| formula | symmetry | system | expt. | functional | work function [eV] |
|---|---|---|---|---|---|
| CoFe | - | (001) film, about 8 Å thick ({110} on the underlying cubic axes), with Ru for the outermost Fe | - | DFT-LDA | 5.65 |
| (0 0 1)-oriented orthorhombic platinum silicide surface | Pnma | thickness t = 8.9 Å | PtSi (Pnma): work function = 5.4 eV (approximate mid-value of reported values) | DFT-LDA | 4.88 |
| (1 0 0)-oriented C54 titanium disilicide surface | - | thickness t = 5.9 Å | TiSi2 (Fddd): work function = 4 eV (approximate mid-value of reported values) | GGA-PBE | 3.98 |
| (1 0 0)-oriented α-zirconium monosilicide surface | - | thickness t = 10.4 Å | - | r2SCAN meta-GGA | 2.53 |